Formula; Symmetry; Method; Remark; Result
hexagonal Ta-Zr-V-Bi compound Ta3Zr3VBi2; P-62m, no. 189; DFT-LDA; doubtful: it includes the strain energy of another functional's geometry; ΔHf -0.1 eV/atom
orthorhombic magnesium lanthanum nitride MgLa3N; Pmmm, no. 47; PBEsol+D3(BJ); -; mean density of states in a window of roughly ±0.2 eV centred on EF 1.084 states/eV per atom